| Formula | Space group | Method | Density [g/cm³] | Cohesive energy [eV/atom] |
|---|---|---|---|---|
| AuYBaTeSe2 | C2/m, No. 12 | r2SCAN+rVV10 | 6.78 | 4.68 |